According to r²SCAN+rVV10, monoclinic PbGe2Br6 (C2/m, #12) has a formation energy from the elements of -0.69 eV/atom.

According to r2SCAN meta-GGA, rhombohedral Cu6Pd12Ge (R-3, #148) has a formation energy from the elements of -0.13 eV/atom.

According to r²SCAN+U, monoclinic MnSrO3 (C2/c, #15) has a formation energy from the elements of -2.51 eV/atom.

At the r2SCAN meta-GGA level, KMnTeO6 (P312) shows a formation energy from the elements of -1.45 eV/atom.

According to r2SCAN meta-GGA, monoclinic Ag4SiSe4 (Cm, #8) has a formation energy from the elements of -0.22 eV/atom.

At the r²SCAN+rVV10 level, rhombohedral Pu3NaCl8 (R-3m, #166) shows a formation energy from the elements of -2.40 eV/atom.

According to r2SCAN meta-GGA, triclinic HgLaRb2F8 (P-1, #2) has a formation energy from the elements of -2.91 eV/atom.

According to r2SCAN meta-GGA, tetragonal Al4PdGe (I41/amd, #141) has a formation energy from the elements of -0.33 eV/atom.

At the r2SCAN meta-GGA level, YMg2Zn10 (Fmmm) shows a formation energy from the elements of -0.15 eV/atom.

At the r2SCAN meta-GGA level, cubic Zn2Ti (Fd-3m, #227) shows a formation energy from the elements of -0.29 eV/atom.

At the r2SCAN meta-GGA level, BaSr5Ca2 (Pbam) shows a formation energy from the elements of 0.02 eV/atom.

At the r²SCAN+rVV10 level, triclinic C21H14FIO2S (P-1, #2) shows a formation energy from the elements of -0.08 eV/atom.

At the r²SCAN+U level, rhombohedral Ti2Mn2LaSr3O12 (R-3m, #166) shows a formation energy from the elements of -3.12 eV/atom.

At the r2SCAN meta-GGA level, AcPuO4(OH)2 (P-1) shows a formation energy from the elements of -2.36 eV/atom.

At the r2SCAN meta-GGA level, tetragonal CrCoN2 (I-42d, #122) shows a formation energy from the elements of -0.36 eV/atom.

At the r2SCAN meta-GGA level, triclinic Ni2Co4V (P1, #1) shows a formation energy from the elements of -0.02 eV/atom.

At the r2SCAN meta-GGA level, YbRuGe (P4/nmm) shows a formation energy from the elements of -0.67 eV/atom.

At the r²SCAN+rVV10 level, rhombohedral Dy3Rb3TeS8 (R-3m, #166) shows a formation energy from the elements of -1.74 eV/atom.

At the r²SCAN+U+rVV10 level, monoclinic InFeCsCl6 (C2, #5) shows a formation energy from the elements of -1.55 eV/atom.

According to r2SCAN meta-GGA, Ag2AuZn3 (Fmmm) has a formation energy from the elements of -0.08 eV/atom.

According to r2SCAN meta-GGA, cubic Fe4NbTi (F-43m, #216) has a formation energy from the elements of -0.11 eV/atom.

According to r²SCAN+U, tetragonal UCs2I5Cl (I4mm, #107) has a formation energy from the elements of -1.61 eV/atom.

At the r2SCAN meta-GGA level, monoclinic GaFeMn4 (C2/m, #12) shows a formation energy from the elements of -0.11 eV/atom.

At the r2SCAN meta-GGA level, monoclinic NiNb2Ge (P21/m, #11) shows a formation energy from the elements of -0.39 eV/atom.

At the r²SCAN+U level, monoclinic CrLi2O3 (C2/c, #15) shows a formation energy from the elements of -2.25 eV/atom.

According to r2SCAN meta-GGA, monoclinic Cd2MgTeO6 (P21/c, #14) has a formation energy from the elements of -1.66 eV/atom.

According to r2SCAN meta-GGA, ScGa2 (Cmmm) has a formation energy from the elements of -0.57 eV/atom.

At the r²SCAN+rVV10 level, C8H16I4O4U (P21/c) shows a formation energy from the elements of -0.47 eV/atom.

According to r2SCAN meta-GGA, trigonal Os2MgSr3O9 (P-3m1, #164) has a formation energy from the elements of -2.35 eV/atom.

At the r²SCAN+U level, monoclinic Co4YbBaO7 (Cc, #9) shows a formation energy from the elements of -1.97 eV/atom.

According to r²SCAN+rVV10, orthorhombic HgTl2Cl4 (Pbam, #55) has a formation energy from the elements of -1.06 eV/atom.

According to r2SCAN meta-GGA, CaGa2SiN4 (I-42m) has a formation energy from the elements of -0.93 eV/atom.